Crystal & Symmetry & System & Functional & EA [eV] \\
\hline
CsBa2Cr2F11 & I4/mmm & (001) surface, ending in half a plane of CsF over Cr, from the bulk band edges & r²SCAN+U & 1.9 \\
Ti2CrSr3O9 (10-10) & P-3m1, no. 164 & outermost layer half a layer of O, subsurface SrTiO, from the bulk band edges & DFT (r2SCAN) & 5.6 \\